Crystal & Space group & Case & Functional & Remark & Highest Γ-point phonon frequency [cm⁻¹] \\
\hline
C2 Cu1 Na1 & #123 & -1% uniaxial strain along [100] & r2SCAN & without LO-TO splitting & 2001 \\
C1 N1 Si2 Zr4 & #164 & -1.5% biaxial strain in the (0001) plane & HSE06 & without LO-TO splitting & 602 \\
B1 Mg1 Pd1 Rh2 & #123 & - & SevenNet-l3i5 (machine-learned potential) & without LO-TO splitting & 634 \\
Hf1 Ir3 & #221 & at 2 GPa & LDA & without LO-TO splitting & 185 \\